Simulation summary

We ran PBEsol on the (11-20) facet of SrLiP in P6_3/mmc, no. 194 (8.7 Å film) and found that its surface energy σ is 0.9 J m⁻².

When the (1 1 0) facet of CoMoVTi in P4mm, no. 99 (6.4 Å film) is calculated with PBEsol, the surface energy σ is 2.6 J m⁻².

When the (10-10) facet of GaSc3 in P6_3/mmc, no. 194 (10.7 Å film) is calculated with r2SCAN+SOC, the surface energy σ is 1.4 J m⁻².

When the (11-20) facet of ordered Hg0.4Zn0.6Te in R3m, no. 160 (4.4 Å film) is calculated with HSE06, the surface energy σ is 0.1 J m⁻².